{"formula": "KTlCl₂ (potassium thallium chloride)", "sg": "P3̄m1", "case": "(101̄0)-oriented surface, 11.2 Å thin film", "xc": "DFT (PBEsol)", "surface energy per unit area [J/m^2]": 0.2}
{"formula": "LiMgAs (lithium magnesium arsenide)", "sg": "P4/nmm", "case": "(100)-oriented surface, 9.8 Å thin film", "xc": "rev-vdW-DF2", "remark": "doubtful: it includes the strain energy of another functional's geometry", "surface energy per unit area [J/m^2]": 1.0}